Within r2SCAN+rVV10, a neutral Sc atom on In's site in clean (10-10) surface of InN (1.61 nm² supercell) is found to have a Bader charge of the Sc atom (in the top atomic layer) of 1.86 e, a Bader charge of the Sc atom (in the second atomic layer) of 1.90 e, a Bader charge of the Sc atom (in the third atomic layer) of 1.91 e, a Bader charge of the Sc atom (in the fourth atomic layer) of 1.91 e and a Bader charge of the Sc atom (in the sixth atomic layer) of 1.92 e.
Within r2SCAN, a Sc(Ga) center in ordered Ga0.25Al0.75P (P-43m, cubic) (chemically ordered alloy) is found to have a Bader charge of the Sc atom (defect charge 0) of 1.73 e.